Calculated properties

When Pd 4-mer on Si(111) with a complete CH<sub>3</sub> termination of one CH<sub>3</sub> on every top Si atom (lowest total energy among the structures sampled, no cluster-surface reaction) is calculated with rev-vdW-DF2 (remark: the same calculation in r2SCAN+rVV10 missed its lab check; a much lower form may have been missed; rests on an intact structure that is metastable against reacting with the surface), the E/atom above the bulk metal is 2.11 eV, the binding energy per atom relative to free atoms (positive = bound) is 1.92 eV and the fragmentation energy into adsorbed clusters of 2 and 2 atoms is 1.42 eV.
When a neutral Al vacancy in Ni2Al3 (P-3m1) (the lowest of the inequivalent Al sites, removed Al referred to the pure element) is calculated with RPBE on rescaled r2SCAN geometries (remark: not checked against measurements), the E<sub>form</sub> is 2.8 eV.
When a Cl atom (in ClMoO2; bonded to Mo, and to Sn of the surface) of the adsorbed product of the step MoO2Cl2 → MoO2Cl* + Cl* on bare rutile SnO2(110) (coverage 0.78 per nm²) is calculated with r2SCAN on r2SCAN+rVV10 geometries (remark: the product may have lower forms), the Bader effective charge of chlorine in the ground state is -0.53 e, the final-state partial charge on Cl from Bader analysis, including the charge of the core hole is 0.08 e and the adsorbate Bader electron gain in the core-hole state (overstates charge transfer) is 0.33.
When Sb in place of one Al atom in the top plane of the Al/Rh-terminated RhAl(110) surface is calculated with rev-vdW-DF2, the height of the antimony atom over the uppermost atoms of the pristine surface is 0.55 Å, the deviation of the antimony atom from the regular lattice position is 0.55 Å, the shortest Sb–Rh distance is 2.69 Å, the shortest Sb–Al distance is 3.07 Å, the Bader net atomic charge Q(Sb) is 0.26 e and the max. host atom displacement is 0.06 Å.
When a mercury substitutional on gallium in InGaZnO<sub>4</sub> (IGZO) (P2/m) (Ga and Zn ordered in rows, charge 0, spin 1/2, about Cs symmetry, nucleus: In with 6 O at 2.15 to 2.22 Å, 5.67 Å from the atom with the most spin, mean of 2 alike) is calculated with r2SCAN on HSE06 geometries (remark: the isotropic part lacks core polarization), the Fermi contact hyperfine parameter a of ¹¹⁵In is -27.5 MHz and the ¹¹⁵In dipolar hyperfine coupling T (A∥ = A<sub>iso</sub> + 2T) is 0.51 MHz.
When a nitrogen–magnesium defect pair (N<sub>O</sub>–Mg<sub>Sc</sub>) in cubic scandium oxide (Ia-3) (C1 geometry, q = +2) is calculated with HSE06 at r2SCAN's lattice, the d(N–O) at the defect is 1.251 Å and the average Mg–O bond length over 4 bonds to the defect Mg is 2.011 Å.
When the reaction RhHF<sub>5</sub>* + H* → RhF<sub>5</sub>* + H<sub>2</sub>* on the Rh(111) surface is calculated with RPBE//rev-vdW-DF2 (remark: only an estimate, as no saddle converged), the E<sub>TS</sub> − E<sub>IS</sub>, with the reactants adsorbed separately as the initial state is 0.58 eV.
We ran RPBE//rev-vdW-DF2 on the reaction of adsorbed cyclo[C(CHCH<sub>2</sub>)CCHCHCH] with adsorbed O to adsorbed cyclo[C(CHCH<sub>2</sub>)CCCHCH] and OH on Ru(10-15) (remark: not checked against measurements) and found that its ΔE of reaction with adsorbates at infinite separation is 0.16 eV.
When dichlorobis(cyclopentadienyl)hafnium adsorbed on clean TiSi<sub>2</sub>(001) with the C54 structure (simulation cell cross-section 1.57 nm²) is calculated with transition-state theory on r2SCAN+rVV10 (remark: not checked against measurements; the adsorbed molecule has a nearly broken bond; the slab has a lower form), the Arrhenius E<sub>a</sub> for molecular desorption at 250 °C is 2.34 eV, the log10 of the pre-exponential factor for molecular desorption in s⁻¹ at 250 °C is 18.1, the decadic logarithm of the molecular desorption rate constant in s⁻¹ at 150 °C is -9.7, the decadic logarithm of the molecular desorption rate constant in s⁻¹ at 250 °C is -4.3, the decadic logarithm of the molecular desorption rate constant in s⁻¹ at 350 °C is -0.8 and the decadic logarithm of the molecular desorption rate constant in s⁻¹ at 450 °C is 1.8.
When the breaking of the Ge-S bond in a cluster model of GeS<sub>2</sub>, GeH<sub>2</sub>(OH)-SGeH<sub>3</sub>, on reaction with H<sub>3</sub>PO<sub>4</sub> in the aqueous phase (adduct-free direct pathway, 1 M etchant, 3 added explicit waters) is calculated with LC-ωPBE-D3(BJ)/SMD//B3LYP-D4 (remark: this method missed its lab check), the free energy of the pre-reaction complex with respect to the isolated reactants at 25 °C is 17.5 kJ/mol, the Gibbs free energy of the transition state (Ge–O formation, Ge–S cleavage, 2 H transfers) relative to the separated reactants at 25 °C is 85.2 kJ/mol and the Gibbs free energy of the product complex relative to the separated reactants at 25 °C is 32.1 kJ/mol.
When Pt on C's site in 3C-SiC (F-43m) (charge +2, no free-carrier scattering) is calculated with r2SCAN + T-matrix and Boltzmann transport (remark: this method missed its lab check on dopants that give free carriers; the defect's scattering is probably a little low), the defect concentration n<sub>d</sub> that lowers κ<sub>L</sub> by 10% at 300 K is 2.8e+18 cm⁻³ and the defect concentration n<sub>d</sub> that lowers κ<sub>L</sub> by 50% at 300 K is 4.1e+19 cm⁻³.
We ran HSE06 on r2SCAN geometries on an extra In atom in hydrogenated amorphous silicon nitride (SiN:H) with 20% H (charge +1, Fermi level at mid-gap, mean over cells' lowest sites) (remark: not checked against measurements; the glass is a bond-switching model; the guest binds to a flaw of the glass in some cells) and found that its E<sub>sol</sub> vs. isolated In atom is -0.94 eV.
We ran B3LYP-D4/C-PCM with no outer waters on aqueous [Hf(C2F3O2)(OH)3(H2O)2] (distorted octahedral, singlet, ligand bound by 1 carboxyl O; ligand, in any protonation state: trifluoroacetate) and found that its distance from the most positive H to its bonded O atom is 0.971 Å, its vibrational ZPE is 294.3 kJ/mol and its number of atoms directly bonded to the hafnium atom is 6.
When one B atom captured by the Ni monovacancy in NiAl (nickel monoaluminide) (Pm-3m) (B coordinated by 8 Al and 6 Ni) is calculated with r2SCAN (remark: not checked against measurements), the interstitial B–vacancy binding energy without zero-point correction (positive = attractive) is 1.32 eV and the interstitial B–vacancy binding energy including zero-point energy (positive = attractive) is 1.39 eV.
When the reaction Si-H + H2O → Si-OH + H2 of one molecule with one Si-H bond in hydrogenated amorphous silicon carbonitride (a-SiCN:H, 39 at.% H, Si<sub>36</sub>N<sub>22</sub>C<sub>28</sub>H<sub>54</sub> cell) (at one 1.49 Å bond picked as typical, with the attacked Si bonded to 1 H, 1 N and 2 C, and the leaving H to 1 Si, at the transition state) is calculated with r2SCAN+rVV10 (remark: the glass is a bond-switching model), the magnitude of the imaginary frequency with all other glass atoms fixed is 1018 cm^-1, the Si–H distance for the scissile bond (attacked to departing atom) is 1.74 Å, the Si–O_mol distance at the attacked Si is 1.98 Å, the O(molecule)–H(transferred) distance is 1.26 Å and the internuclear distance r between the leaving and transferred H atoms is 0.97 Å.
When the etch reaction AlF3(s) + 3 Hhfac(g) → Al(hfac)3(g) + 3 HF(g) of AlF<sub>3</sub> in its bulk form (R-3c) is calculated with HSE06-D3(BJ)//r2SCAN+rVV10 (remark: only r2SCAN+rVV10 has a lab check's verdict), the ΔE<sub>rxn</sub> per atom removed (overall reaction) is 1.67 eV.
We ran HSE06 on r2SCAN+rVV10 geometries on calcium-doped HfO<sub>2</sub> in the polar Pca2_1 phase, Ca on 3.12% of cation sites with compensating V_O on 1.56% of O sites (ε<sub>xx</sub> = ε<sub>yy</sub> = -2% referred to the polar phase's (001) plane, this phase's own lowest-energy orientation, one SQS realization, Hf<sub>31</sub>CaO<sub>63</sub>) (remark: not checked against measurements) and found that its film energy relative to the polar orthorhombic phase (Pca2_1) film is -34.7 meV per formula unit.
When planar-constrained hexagonal h-AlN with 16.7% of the cations replaced by Y (epitaxially strained to the (0001) plane of the wurtzite phase at -2% biaxial strain, single Al<sub>40</sub>Y<sub>8</sub>N<sub>48</sub> SQS) is calculated with LDA (remark: not checked against measurements), the energy relative to the wurtzite film is 509.9 meV per formula unit.
When layered hexagonal (held flat) Al0.83Sc0.17N with compensating vacancies on 2.08% of the cation sites and compensating vacancies on 2.08% of the N sites (cell and ions relaxed to zero stress, single Al<sub>39</sub>Sc<sub>8</sub>N<sub>47</sub> SQS cell) is calculated with r2SCAN+rVV10, the cell length a is 3.352 Å and the c-axis length is 4.243 Å.
When a hydrogen–carbon defect pair (H<sub>i</sub>–C<sub>O</sub>) in α-alumina (R-3c) (charge +1, C1 symmetry, local vibrational mode: the 3rd highest of 3, a bend or wag of H across its bond to C) is calculated with RPBE at r2SCAN's lattice, the vibrational frequency in the harmonic approximation is 1073 cm^-1.
We ran ωB97X-D3(BJ) on gaseous Sn(vinyl)4 (name: tetravinyltin) and found that its Hirshfeld partial charge on tin is 0.51 e and its Hirshfeld charge on each vinyl ligand is -0.13 e.
We ran HSE06-D3//r2SCAN+rVV10 on the N adatom on mixed NH<sub>2</sub>/NH<sub>3</sub>-terminated GaN(0001), 3:1 NH<sub>2</sub>:NH<sub>3</sub> on the top Ga atoms (coverage of 0.95 nm⁻²) (remark: not checked against measurements; the slab has an unscreened polarization field; at best metastable, as a reacted form is lower in r2SCAN+rVV10) and found that its E<sub>ad</sub> (negative values indicate attraction to the surface) is -0.08 eV and its ΔE<sub>ads</sub> relative to ½ N<sub>2</sub>(g) is 4.83 eV.
When regular Si-Si bonding site near the interface of Si(001) with SiO<sub>2</sub> (0.2 Å into the amorphous SiO2 from interface 2, total charge 0, reaction: Si-Si + HF → Si-F + H-Si) is calculated with RPBE (remark: one path at one site in one model; not checked against measurements), the E<sub>IS</sub> relative to neutral site + HF(g) is 1.63 eV, the transition-state energy relative to the isolated neutral site and gas-phase HF is 2.41 eV and the relative energy of the final state (zero: separated neutral site and HF gas molecule) is 0.51 eV.
When the fragmentation of an isolated BH<sub>2</sub>(OH) molecule into BH<sub>2</sub>⁻ and OH upon electron attachment is calculated with ωB97M-V//ωB97X-D3(BJ) (remark: not checked against measurements; a ground state's spin is unsure), the 0 K thermochemical threshold energy is 6.25 eV.
We ran r2SCAN on O at the coincidence-site interface formed by Ru(0001) and 3C-SiC(111) with Si termination (site of lowest segregation energy, one solute atom per 0.76 nm², near-coincidence match of 4:3 surface cells, in-plane rotation 30°, misfit accommodated by straining SiC 1.4% and 1.4%) (remark: an idealized interface, with no sites tried inside the SiC) and found that its smallest O-Si spacing around the O solute is 1.69 Å, its smallest O-Ru spacing around the O solute is 1.96 Å, its O solute charge from Bader analysis is -1.31 e, its local magnetic moment of the O solute from Hirshfeld analysis is 0.00 Bohr magnetons and its Voronoi volume of the O solute is 10.3 Å³.
When the gas-phase reaction AlMe2Cl + HF → AlMeFCl + CH4 is calculated with ωB97M-V//PBE0-D3(BJ), the reaction enthalpy ΔH<sub>r</sub> at T = 298 K is -179.6 kJ/mol, the reaction free energy at 298 K and 1 bar is -178 kJ/mol, the reaction free energy at 500 K and 1 bar is -177 kJ/mol and the reaction free energy at 700 K and 1 bar is -175 kJ/mol.
When tetragonal pentavanadium trisilicide (crystal structure from r2SCAN) is calculated with PBEsol + Boltzmann transport with a constant mean free path (remark: the same calculation in r2SCAN missed its lab check; the mean Hall coefficient's sign depends on the scattering that is assumed), the ordinary Hall effect (OHE) coefficient in a weak a-axis magnetic field at 295 K (negative for electrons) is -0.211 ×10⁻¹⁰ m³/C, the ordinary part of the weak-field Hall coefficient at 295 K for H//c (R<sub>H</sub> < 0 if electron-like) is 4.41 ×10⁻¹⁰ m³/C and the orientation-averaged normal Hall coefficient at 295 K (low field, negative for n-type conduction) is 1.33 ×10⁻¹⁰ m³/C.
We ran HSE06 on r2SCAN geometries on P-site-doped InP (F-43m) with 7.3×10²⁰ Te atoms per cm³ (3.7% of that sublattice) (ordered neutral dopants, r2SCAN+rVV10 lattice parameters of the pristine host, spin-orbit coupling neglected) (remark: this method missed its lab check) and found that its BM shift (undoped host, RBA, same electron density n) is 1.114 eV, its electron effective mass from the plasma frequency (undoped host, rigid bands, same n) is 0.273 m₀ and its rigid-band unscreened plasma energy of the pristine host at equal electron density is 1.92 eV.
We ran r2SCAN+rVV10 on the reaction Si-O + H2O → Si-OH + H-O of one molecule with one Si-O bond in HfSiO<sub>4</sub> (amorphous) (at one 1.68 Å bond picked for a low product, with the attacked Si bonded to 4 O, and the leaving O to 2 Si at an angle of 130° to the bond, at the transition state) (remark: a learned potential made the glass; other bonds change too) and found that its Bader charge on the attacked Si atom is 3.17 e, its Bader charge q(O) of the leaving atom is -1.53 e, its partial charge (Bader) on the molecule's O is -1.37 e and its AIM charge on the hydrogen atom being transferred is 0.67 e.
When one W atom on defective free-standing monolayer 1H-MoS<sub>2</sub> (a single V_S in the upper face) under 2% biaxial tension (adsorption site on approach from below) is calculated with r2SCAN+rVV10, the QTAIM charge of W is 1.17 e, the Hirshfeld spin moment of W is 0.00 Bohr magnetons, the total magnetization is 0 Bohr magnetons, the distance of closest approach between W and Mo atoms is 2.19 Å and the distance of closest approach between W and S atoms is 2.29 Å.
When a free-standing (110) film of 8 cation layers cut from cubic (fluorite, Fm-3m) CeO2 (with 2 × (O replaced by NH) on each face per 42 Å² cell) is calculated with HSE06 on r2SCAN+rVV10 geometries (remark: not checked against measurements; sensitive to the arrangement of H; the k-mesh can miss a band edge), the ionisation energy I (mean of top and bottom faces) is 5.02 eV, the average electron affinity (EA) of the top and bottom surfaces is 2.68 eV and the calculated electronic band gap (counting any surface states) is 2.3 eV.
When Ru in place of one Al atom in the top plane of the Al-terminated θ-CuAl2(001) surface (Ru relaxes off the site) is calculated with RPBE on rescaled rev-vdW-DF2 geometries (remark: the same calculation in rev-vdW-DF2 missed its lab check on pure metals; run without spin, though it may be magnetic), the Ru-for-Al substitution energy vs. solid ruthenium and aluminum is -0.06 eV and the solute segregation energy (zero at the corresponding site 4.7 Å deep, negative where this site is more stable) is 0.09 eV.